| Formula | Symmetry | Case | Method | Remark | Result |
|---|---|---|---|---|---|
| gamma-silicon nitride | Fd-3m | (111)-oriented surface, top layer a half-occupied layer of Si, then Si and 4 N, from the bulk band edges | HSE06 hybrid DFT | - | ionization potential 6.39 eV |
| CrMnIr2 | P4/mmm | (111) surface, ending in CrMnIr2 over CrMnIr2 | r2SCAN meta-GGA | - | tensile surface stress averaged over directions 1.4 N/m |
| ZrSnF6 (zirconium tin fluoride) | Cmme | - | r2SCAN+rVV10 | - | layer ionisation energy 6.94 eV; layer electron affinity 1.77 eV; layer thickness between outermost nuclei 5.18 Å; layer spacing in the crystal 5.23 Å; shortest contact between layers 2.77 Å |
| monoclinic hafnium oxide | - | tin on the hafnium site neighboring strontium on the hafnium site | HSE06 hybrid DFT | some electrons of Sn_Hf–Sr_Hf(-4) may be the host's own | transition level above valence band (-2/-4) 4.95 eV; transition level below conduction band (-2/-4) 0.74 eV |
| CuAu-I ordered InGaAs2 | - | hydrogen in an interstitial position, in the growth environment that most promotes this defect | r2SCAN+rVV10 with HSE06 band edges | further charges may be stable | formation energy with Fermi level in mid gap 1.74 eV |
| L12 LaPd3 | - | (111)-oriented surface, top layer LaPd3, then LaPd3 | r2SCAN meta-GGA | - | work function 3.53 eV |
| Mg2ZnSe2S | Cmc21 | Li on Mg's site, in the growth that favours it most | r2SCAN with HSE06 band edges | further charges may be stable | formation energy with Fermi level in mid gap 0.14 eV |
| Zn3Mo2O9 (zinc molybdenum oxide) | P21/m | missing oxygen atom, 2e site (0.34, 0.25, 0.74) | HSE06 hybrid DFT | further charges may be stable | transition level above valence band (+2/0) 2.61 eV; transition level below conduction band (+2/0) 1.88 eV; transition level above valence band (0/-1) 3.89 eV; transition level below conduction band (0/-1) 0.60 eV |